r2SCAN+rVV10 run on Ru(0001), with a quarter layer of O in hcp hollows (2×2), C atom (in C7H9; bonded to 3 C, and to Ru of the surface) of the adsorbed product of the step Ru(EtCp)2 → Ru(EtCp)* + EtCp*, coverage 0.99 per nm² (remark: the product may have lower forms) finished: shortest C–C bond = 1.43 angstrom, upper end of the C–C bond-length range = 1.50 angstrom, distance from adsorbate C to the bonded surface Ru atom = 2.28 angstrom, z coordinate relative to the highest non-hydrogen atom of the slab without adsorbate = 1.2 angstrom
LAK on r2SCAN geometries run on InGaZnO4 (amorphous), O atom (bonded to 2 In and 1 Zn at 1.89 to 2.19 Å), defect-free, quenched sample 6 (remark: such values missed their lab check; a learned potential made the glass) finished: oxygen-17 quadrupolar coupling C_Q = 5.37 MHz
scalar-relativistic r2SCAN run on an isolated pair of neutral Ne and Cl atoms, lowest electronic state found, spin-unrestricted finished: number of spin-up minus spin-down electrons with the atoms 0.125 Å apart = 3, number of spin-up minus spin-down electrons with the atoms 0.15 Å apart = 3, number of spin-up minus spin-down electrons with the atoms 0.2 Å apart = 3, number of spin-up minus spin-down electrons with the atoms 0.25 Å apart = 3, number of spin-up minus spin-down electrons with the atoms 0.3 Å apart = 3, number of spin-up minus spin-down electrons with the atoms 0.45 Å apart = 1
harmonic transition-state theory on optB88-vdW//rev-vdW-DF2 run on reaction Al(EtCp)(CH3)2* → Al(EtCp)(CH3)* + CH3* on Al/Ir-terminated IrAl(110) (remark: the same calculation in rev-vdW-DF2 missed its lab check on barriers) finished: log10 of the forward rate constant in s⁻¹ at 200 °C = 9.5, log10 of the forward rate constant in s⁻¹ at 300 °C = 10.1, log10 of the forward rate constant in s⁻¹ at 400 °C = 10.6, 300 °C reverse rate constant per site at unit coverages, log10(k/s⁻¹) = 5.9, log10 of the reactive sticking probability at 300 °C = 0.0
one-shot HSE06 on r2SCAN+rVV10 orbitals and geometries run on unsupported (110) nanosheet comprising 6 cationic layers of t-ZrO2 (P42/nmc), indexed on a 3.6 × 3.6 × 5.2 Å cell, at -3% biaxial strain, bare (remark: not checked against measurements; it may have no barrier to the lower form; only metastable) finished: surface formation energy (mean of both faces, relative to the equally strained crystal) = 1.6 J/m², energy relative to the unstrained bulk monoclinic (P21/c) phase = 580.8 meV per cation
HSE06-D3(BJ)//r2SCAN+rVV10 run on AlN(10-10), with one NH2 on each top Al and one H on each top N, reaction N-AlCl2* + NH3 → N-AlCl(NH2)* + HCl (co-reactant's ligand exchange; following N-H* + AlCl3 → N-AlCl2* + HCl; the grafted Al is bonded to one N and two NH2 of the surface), 0.93 nm² cell (remark: r2SCAN+rVV10 missed its lab check on barriers; a higher saddle may lie on the way) finished: activation energy with respect to the adsorbed reactant = 0.91 eV, apparent activation energy (TS relative to the separated reactants) = 0.39 eV, reverse barrier height with respect to an intermediate = 0.78 eV, overall kinetic barrier for reaction and desorption (largest cumulative climb between any state and a later one) = 1.64 eV
PBEsol + a Boltzmann size-effect model run on TiPt8 (I4/mmm, tetragonal), averaged over orientations, single crystal with fully diffuse surfaces (remark: not checked against measurements; its bulk resistivity comes from a calculation that missed its lab check) finished: electrical resistivity at T = 295 K for a square cross-section interconnect line with 5 nm width = 26.4 μΩ-cm, electrical resistivity at T = 295 K for a square cross-section interconnect line with 10 nm width = 18.6 μΩ-cm, electrical resistivity at T = 295 K for a square cross-section interconnect line with 20 nm width = 14.6 μΩ-cm, electrical resistivity at T = 295 K for a square cross-section interconnect line with 50 nm width = 12.2 μΩ-cm
transition-state theory on optB88-vdW//r2SCAN+rVV10 run on clean (110)-oriented NiAl surface, reaction [C6H6N]* + MoCl5 → Cl* + [C6H6N]MoCl4 at a full inhibitor layer of aniline (bound by aniline → C6H6N* + ½ H2; 4.3 per nm²), 0.92 nm² cell, gas at 10 Pa (remark: not checked against measurements; a lower path may exist; from a constrained structure, not a true saddle; the top may be a constrained point on the way into the layer; with estimated vibrations) finished: log10 of the reactive sticking coefficient at 400 °C = -13.7
r2SCAN meta-GGA run on O-vacancy defect near the interface of an amorphous SiO2 film on amorphous InGaZnO4, 3.1 Å into the amorphous InGaZnO4 from interface 2, at a site bonded to 1 Ga + 1 In + 1 Zn, Fermi level at the VBM of amorphous InGaZnO4, against O2 molecules (remark: one site in one model; not checked against measurements) finished: formation energy of the defect with charge q = +1 = 2.28 eV, formation energy of the defect with charge q = 0 = 3.70 eV
ωB97M-V//r2SCAN+rVV10 with a CCSD(T) cluster correction run on (2×1)-reconstructed Si(100) carrying one H on every dimer atom, etch step (*Si)2(*SiH)SiF + HF(g) + HF(g) → (*Si)2SiF2 + *SiH2 + HF(g) (HF breaking the Si-Si dimer bond, with a second HF as the proton's relay), 1.18 nm² cell (remark: r2SCAN+rVV10 missed its lab check on barriers) finished: reaction barrier with respect to the adsorbed reactant = 1.80 eV, energy of the transition state relative to the isolated reactants = 1.18 eV
RPBE run on Σ39 (111) twist grain boundary in fcc Rh (remark: the same calculation in r2SCAN missed its lab check) finished: grain boundary energy = 0.600 J/m²
r2SCAN meta-GGA run on MoSi2 (I4/mmm, tetragonal), C11b structure, under a constant hydrostatic pressure of 4 GPa, in tension along [001], other stresses relaxed, stress and strain counted from the hydrostatic state finished: ΔV/V_0 at 1% tensile strain = 0.6 %, ΔV/V_0 at 2.5% tensile strain = 1.6 %, ΔV/V_0 at 5% tensile strain = 3.2 %, ΔV/V_0 at 7.5% tensile strain = 4.8 %, ΔV/V_0 at 10% tensile strain = 6.3 %